Simulation summary

Calculations on substitutional W on the Ti site (WTi) in TiSi2 (space group Fddd) (a < b < c) with PBEsol (remark: not checked against measurements) yield a formation energy above that of the most favorable W site, at the Ti-rich extreme where the formation energy of a native defect falls to zero of 0.00 eV, a formation energy above that of the most favorable W site, at the Si-rich extreme where the formation energy of a native defect falls to zero of 0.00 eV and a ΔEf relative to the most stable W site (midpoint chemical potentials) of 0.00 eV.
With RPBE, we obtain for substitutional W (W_Co) in the off-centre configuration in CoSi2 (space group Fm-3m) (remark: not checked against measurements) a formation energy above that of the most favorable W site, at the Co-rich extreme where the formation energy of a native defect falls to zero of 1.71 eV, a formation energy above that of the most favorable W site, at the Si-rich extreme where the formation energy of a native defect falls to zero of 0.66 eV and a ΔEf relative to the most stable W site (midpoint chemical potentials) of 1.11 eV.